Computed values

PET-MAD-S 1.6 (machine-learned potential) predicts that the barium calcium magnesium telluride BaCaMgTe₃ [Cmcm, No. 63] has a volume per atom of 35 Å3/atom. PET-OMat-S (machine-learned potential) gives intermetallic FeIr₅ [Cmmm, No. 65] (+2.4% uniaxial deformation along [100]) a volume per atom of 14 Å3/atom.